Simulation summary

Ag at the (11-21)[1-100] symmetric tilt grain boundary in hcp Ru, 1.19 solutes per nm² of boundary
functional: GGA-PBEsol
remark: the same calculation in r2SCAN missed its lab check
segregation energy at the most stable site, relative to the most stable site in bulk Ru (negative = bound): -0.47 eV